We ran harmonic transition-state theory on optB88-vdW//rev-vdW-DF2 on CH$_{2}$OH(ads) → CHOH(ads) + H(ads) on the Ru(10$\bar{1}$5) surface (remark: the same calculation in rev-vdW-DF2 missed its lab check on barriers) and found that its log10 of the forward rate constant in s⁻¹ (200 °C) is 9.3, its log10 of the forward rate constant in s⁻¹ (300 °C) is 10.0, its log10 of the forward rate constant in s⁻¹ (400 °C) is 10.6 and its log10 of the backward rate constant in s⁻¹ (300 °C, per site at unit coverages) is 7.5.

When the reaction MoH(cyclo[CCHCHCHCH])(CO)3* → MoH(CO)3* + cyclo[CCHCHCHCH]* on Mo(110) is calculated with harmonic transition-state theory on optB88-vdW//rev-vdW-DF2 (remark: the same calculation in rev-vdW-DF2 missed its lab check on barriers; the barrier may be far too high, as the path may not begin at the reactant's lowest pose), the log10 of the forward rate constant in s⁻¹ (200 °C) is 5.8, the log10 of the forward rate constant in s⁻¹ (300 °C) is 7.1, the log10 of the forward rate constant in s⁻¹ (400 °C) is 8.0 and the log10 of the backward rate constant in s⁻¹ (300 °C, per site at unit coverages) is 3.9.